crystal & symmetry & system & method & remark & result \\
\hline
CaScSe2 & R-3m & (10-10) surface, 4.5 Å film & r2SCAN meta-GGA & - & mean nearest-neighbor separation 2.769 Å; slab thickness between the outermost nuclei 3.471 Å; shortest nearest-neighbor distance 2.663 Å \\
As$_{2}$InK$_{2}$Li (110) surface & Cmce & 14.8 Å thick layer & HSE06 hybrid DFT & - & mean nearest-neighbor separation 2.879 Å; slab thickness between the outermost nuclei 13.42 Å; shortest nearest-neighbor distance 2.502 Å \\
CsLiPbSe$_{2}$ (100) surface & C2/m & 7.6 Å thick layer & HSE06 hybrid DFT & - & mean nearest-neighbor separation 2.827 Å; slab thickness between the outermost nuclei 5.994 Å; shortest nearest-neighbor distance 2.590 Å \\
CuHfZn (11$\bar{2}$0) surface & P$\bar{6}$m2 & 12.8 Å thick layer & r2SCAN meta-GGA & - & mean nearest-neighbor separation 2.568 Å; slab thickness between the outermost nuclei 11.00 Å; shortest nearest-neighbor distance 2.410 Å \\
RhRu$_{5}$ (010) surface & Cm & 6.7 Å thick layer & r2SCAN meta-GGA & - & mean nearest-neighbor separation 2.551 Å; slab thickness between the outermost nuclei 5.213 Å; shortest nearest-neighbor distance 2.502 Å \\
Al$_{3}$CoTa$_{2}$ (10$\bar{1}$0) surface & P6$_{3}$/mmc & 4.4 Å thick layer & DFT (PBEsol) & - & mean nearest-neighbor separation 2.488 Å; slab thickness between the outermost nuclei 2.927 Å; shortest nearest-neighbor distance 2.432 Å \\
PdTe & R3m & (11-20) surface, 5.5 Å film & r2SCAN meta-GGA & - & mean nearest-neighbor separation 2.683 Å; slab thickness between the outermost nuclei 3.889 Å; shortest nearest-neighbor distance 2.679 Å \\
V5Pd & C2/m & (010) surface, 9.1 Å film & r2SCAN meta-GGA & - & mean nearest-neighbor separation 2.468 Å; slab thickness between the outermost nuclei 7.735 Å; shortest nearest-neighbor distance 2.292 Å \\
NbSiTa & - & (110)-oriented slab, thickness ≈ 9 Å, indexed as {112} in the underlying tetragonal cell, Zr substituted for the outermost Ta & DFT (PBEsol) & - & mean nearest-neighbor separation 2.593 Å; z$_{max}$ − z$_{min}$ of the atomic positions 7.747 Å; distance from a substituted site to the nearest host atom in the film 2.666 Å \\
layered LiO$_{2}$Rh (11$\bar{2}$0) surface & - & 6.1 Å thick layer & r2SCAN meta-GGA & - & mean nearest-neighbor separation 1.941 Å; slab thickness between the outermost nuclei 4.564 Å; shortest nearest-neighbor distance 1.901 Å \\
Mn3Si & Pmmn & (001) surface, 8.5 Å film & DFT (PBEsol) & doubtful & mean nearest-neighbor separation 2.406 Å; slab thickness between the outermost nuclei 6.689 Å; shortest nearest-neighbor distance 2.382 Å \\
Al$_{2}$O$_{5}$V (010) surface & Cmcm & 9.3 Å thick layer & r2SCAN meta-GGA & - & mean nearest-neighbor separation 1.802 Å; slab thickness between the outermost nuclei 8.415 Å; shortest nearest-neighbor distance 1.691 Å \\